r2SCAN+rVV10 run on β phase of the clean GaAs(001)-c(4×4) surface, reaction H2(g) → H* + H* (dissociative adsorption) at the two atoms of one dimer (bare As and bare As), dimer in the middle position of its block, in-plane cell area 1.28 nm² (remark: other bonds change too) finished: length of the new H-As bond in the product (shorter of two) = 1.51 Å, length of the new H-As bond in the product (longer of two) = 1.56 Å